HSE06 hybrid DFT gives the Mn-F pair (MnGa–FN) in hexagonal GaN (charge +1, spin 5/2, about Cs symmetry, nucleus: Ga with 4 N at 1.90 to 1.96 Å, 3.24 Å from the atom with the most spin) a CQ(⁶⁹Ga) of -12.6 MHz, an electric field gradient asymmetry parameter of 0.89, an integrated spin magnetization in the atom's Voronoi volume of 0.010 electrons, an integrated s spin density inside the atomic PAW sphere of 0.002 electrons, a l = 1 component of the spin population in the atom's PAW sphere of 0.004 electrons and an integrated d spin density inside the atomic PAW sphere of 0.002 electrons. HSE06 hybrid DFT gives the Si-Ca pair (SiGa–CaGa) in monoclinic Ga₂O₃ (charge +1, spin 1/2, on the Ga site with 4 O at a mean 1.84 Å and the Ga site with 6 O at a mean 2.00 Å, about C1 symmetry, nucleus: Ga with 4 O at 1.83 to 1.87 Å, 4.28 Å from the atom with the most spin) a CQ(⁶⁹Ga) of 17.9 MHz, an electric field gradient asymmetry parameter of 0.83, an integrated spin magnetization in the atom's Voronoi volume of 0.001 electrons, a l = 1 component of the spin population in the atom's PAW sphere of 0.001 electrons and an integrated d spin density inside the atomic PAW sphere of 0.001 electrons.